crystal; case; theory; remark; result
amorphous Ga-Zn-O with Ga:Zn = 5:1; O atom (bonded to 2 Ga and 1 Zn at 1.82 to 2.04 Å), defect-free, quenched sample 7; LAK on r²SCAN geometries; "such values missed their lab check; a learned potential made the glass"; quadrupole coupling C_Q of ¹⁷O 5.65 MHz
amorphous In-Ga-O with In:Ga = 1:5; "O atom (bonded to 1 In and 2 Ga; 2.83 Å from the defect) at interstitial H (charge +1; as a hydroxyl; nearest metals Ga at 2.2 Å, Ga at 2.5 Å, In at 2.6 Å, Ga at 2.8 Å and Ga at 3.0 Å)"; HSE06 on r²SCAN geometries; "such values missed their lab check; a learned potential made the glass"; quadrupole coupling C_Q of ¹⁷O 5.76 MHz
amorphous In-Ga-O with In:Ga = 1:1; "O atom (bonded to 2 In and 2 Ga; to 1 In and 2 Ga without the defect; 3.18 Å from the defect) at an O vacancy (charge 0; the missing O was bonded to 3 In and 1 Ga; nearest metals Ga at 1.6 Å, In at 2.1 Å, In at 2.6 Å, In at 2.6 Å and Ga at 3.6 Å)"; LAK on r²SCAN geometries; "such values missed their lab check; a learned potential made the glass"; quadrupole coupling C_Q of ¹⁷O -4.15 MHz
amorphous In-Ga-O with In:Ga = 1:2; "O atom (bonded to 1 In and 2 Ga; 3.33 Å from the defect) at interstitial H (charge +1; as a hydroxyl; nearest metals Ga at 2.4 Å, Ga at 2.5 Å, In at 2.6 Å, Ga at 2.9 Å and In at 3.3 Å)"; r2SCAN meta-GGA; "such values missed their lab check; a learned potential made the glass; includes a lasting rearrangement of the glass"; "quadrupole coupling C_Q of ¹⁷O 5.57 MHz; field-gradient asymmetry η 0.64"
non-crystalline InGaZnO4; "O atom (bonded to 2 In and 2 Ga; 2.93 Å from the defect) at interstitial H (charge -1; as a hydroxyl; nearest metals Ga at 2.6 Å, Ga at 2.7 Å, In at 2.9 Å, Ga at 3.0 Å and Ga at 3.4 Å)"; HSE06 on r²SCAN geometries; "such values missed their lab check; a learned potential made the glass; metals trap two of the electrons, and in HSE06 such forms are almost never as stable as charge +1; includes a lasting rearrangement of the glass"; quadrupole coupling C_Q of ¹⁷O -2.13 MHz
non-crystalline In2O3; "O atom (bonded to 3 In; 2.71 Å from the defect) at an O vacancy holding one H (charge -1; as H on metal; the missing O was bonded to 4 In; nearest metals In at 1.9 Å, In at 2.2 Å, In at 2.4 Å, In at 2.4 Å and In at 3.4 Å)"; r2SCAN meta-GGA; "such values missed their lab check; a learned potential made the glass; it may ionize in a larger cell; metals trap two of the electrons, and in HSE06 such forms are almost never as stable as charge +1; includes a lasting rearrangement of the glass"; "quadrupole coupling C_Q of ¹⁷O 4.94 MHz; field-gradient asymmetry η 0.41"
amorphous In-Ga-Zn oxide (In:Ga:Zn = 4:1:1); O atom (bonded to 2 In, 1 Ga and 1 Zn at 1.94 to 2.30 Å), defect-free, quenched sample 7; LAK on r²SCAN geometries; "such values missed their lab check; a learned potential made the glass"; quadrupole coupling C_Q of ¹⁷O 2.70 MHz
amorphous In-Ga-O with In:Ga = 2:1; "O atom (bonded to 4 In; 2.10 Å from the defect) at an O vacancy (charge +2; the missing O was bonded to 4 In; nearest metals In at 2.2 Å, In at 2.3 Å, In at 2.3 Å, In at 2.5 Å and In at 3.6 Å)"; r2SCAN meta-GGA; "such values missed their lab check; a learned potential made the glass"; "quadrupole coupling C_Q of ¹⁷O -1.70 MHz; field-gradient asymmetry η 0.33"
non-crystalline Ga2O3; "O atom (bonded to 3 Ga; 3.14 Å from the defect) at an O vacancy holding one H (charge -1; as H on metal; the missing O was bonded to 3 Ga; nearest metals Ga at 1.5 Å, Ga at 1.8 Å, Ga at 2.2 Å, Ga at 3.3 Å and Ga at 3.4 Å)"; HSE06 on r²SCAN geometries; "such values missed their lab check; a learned potential made the glass; metals trap two of the electrons"; quadrupole coupling C_Q of ¹⁷O 5.10 MHz
amorphous oxide with a metal composition of In:Ga:Zn = 1:1:4; O atom (bonded to 1 In, 2 Ga and 1 Zn at 1.87 to 2.25 Å), defect-free, quenched sample 6; r²SCAN with semicore states; "such values missed their lab check; a learned potential made the glass"; quadrupole coupling C_Q of ¹⁷O 2.05 MHz
amorphous In-Ga-Zn oxide (In:Ga:Zn = 1:3:2); "O atom (bonded to 2 In and 2 Ga; 3.81 Å from the defect) at interstitial H (charge +1; as a hydroxyl; nearest metals Ga at 2.4 Å, Ga at 2.5 Å, Ga at 2.5 Å, Zn at 2.6 Å and In at 3.1 Å)"; LAK on r²SCAN geometries; "such values missed their lab check; a learned potential made the glass"; quadrupole coupling C_Q of ¹⁷O 4.16 MHz
amorphous In-Zn-O with In:Zn = 5:1; "O atom (bonded to 4 In; to 3 In without the defect; 3.66 Å from the defect) at interstitial H (charge -1; as a hydroxyl; nearest metals In at 2.4 Å, In at 2.7 Å, In at 2.8 Å, In at 2.8 Å and Zn at 3.2 Å)"; LAK on r²SCAN geometries; "such values missed their lab check; a learned potential made the glass; it may ionize in a larger cell; metals trap two of the electrons, and in HSE06 such forms are almost never as stable as charge +1; includes a lasting rearrangement of the glass"; quadrupole coupling C_Q of ¹⁷O -0.93 MHz
amorphous oxide with a metal composition of In:Ga:Zn = 1:4:1; "O atom (bonded to 1 In and 2 Ga; 3.85 Å from the defect) at an O vacancy (charge +2; the missing O was bonded to 2 Ga and 1 Zn; nearest metals Ga at 2.3 Å, Zn at 2.4 Å, Ga at 2.6 Å, Ga at 3.5 Å and Ga at 3.6 Å)"; LAK on r²SCAN geometries; "such values missed their lab check; a learned potential made the glass"; quadrupole coupling C_Q of ¹⁷O 5.69 MHz
amorphous Ga-Zn oxide (Ga:Zn = 1:5); O atom (bonded to 4 Zn at 1.94 to 2.10 Å), defect-free, quenched sample 7; r²SCAN with semicore states; "such values missed their lab check; a learned potential made the glass"; quadrupole coupling C_Q of ¹⁷O 1.74 MHz
amorphous In-Zn-O with In:Zn = 2:1; O atom (bonded to 2 In and 1 Zn at 1.86 to 2.09 Å), defect-free, quenched sample 7; r²SCAN with semicore states; "such values missed their lab check; a learned potential made the glass"; quadrupole coupling C_Q of ¹⁷O 4.72 MHz
amorphous oxide with a metal composition of In:Ga:Zn = 3:2:1; "O atom (bonded to 3 In; 2.13 Å from the defect) at interstitial H (charge +1; as a hydroxyl; nearest metals In at 2.5 Å, In at 2.5 Å, In at 2.6 Å, In at 3.1 Å and Ga at 3.3 Å)"; LAK on r²SCAN geometries; "such values missed their lab check; a learned potential made the glass"; quadrupole coupling C_Q of ¹⁷O -4.74 MHz